When tris(methylcyclopentadienyl)yttrium adsorbed on a-SiO2 (4.1 OH/nm²) (simulation cell cross-section 1.45 nm²) is calculated with optB88-vdW//r²SCAN+rVV10 (remark: not checked against measurements; one patch of a glass that a learned potential made; the slab has a lower form), the molecular adsorption energy (negative if bound) is -1.73 eV.
We ran r²SCAN+rVV10 on bis(cyclopentadienyl)dimethylhafnium adsorbed on a full inhibitor layer of aniline (bound by aniline → C6H6N* + ½ H2; 5.4 per nm²) on bare Cu(111) slab (simulation cell cross-section 1.48 nm²) (remark: not checked against measurements) and found that its molecular adsorption energy (negative if bound) is -0.48 eV.
We ran optB88-vdW//r²SCAN+rVV10 on Mo(CO)6 adsorbed on a full inhibitor layer of methanesulfonic acid (bound by MeSO3H → CH3SO3* + ½ H2; 5.6 per nm²) on pristine TiN(100) (simulation cell cross-section 1.78 nm²) (remark: not checked against measurements) and found that its molecular adsorption energy (negative if bound) is -0.47 eV.
When trimethylgallium adsorbed on a full inhibitor layer of aniline (bound by aniline + OH* → C6H6N* + H2O; 4.2 per nm²), less one molecule per cell, on a-HfO2 (6.7 OH/nm²) (simulation cell cross-section 1.19 nm²) is calculated with r²SCAN+rVV10 (remark: not checked against measurements; one patch of a glass that a learned potential made), the molecular adsorption energy (negative if bound) is -0.70 eV.
We ran rev-vdW-DF2//r²SCAN+rVV10 on (cyclopentadienyl)tris(dimethylamido)hafnium adsorbed on a full inhibitor layer of butyl(dimethylamino)dimethylsilane (bound by SiMe2(nBu)(NMe2) → SiC8H20N* + ½ H2; 1.9 per nm²) on bare Ru(0001) slab (simulation cell cross-section 1.57 nm²) (remark: not checked against measurements) and found that its molecular adsorption energy (negative if bound) is -0.68 eV.
When H2O adsorbed on a full inhibitor layer of aniline (bound by aniline → C6H6N* + ½ H2; 2.7 per nm²) on bare W(110) slab (simulation cell cross-section 1.48 nm²) is calculated with optB88-vdW//r²SCAN+rVV10 (remark: r2SCAN+rVV10 missed its lab check on layers' densities and losses), the molecular adsorption energy (negative if bound) is -0.37 eV.